Calculated properties

Task: estimate the rVV10 result for Co2 Te1 (Cmcm).
Answer: density 7.462 g/cm³, average nearest-neighbour interatomic distance 2.461 Å, a-axis length 3.651 Å, lattice parameter b 16.26 Å, cell length c 3.681 Å and average of the 10 shortest interatomic distances from the Co site 2.519 Å

Task: estimate the r2SCAN+D3(BJ) result for Ge3 S1 Se3 Te2 (P3m1).
Answer: DOS within ~0.2 eV of E_F 0.418 states/eV per atom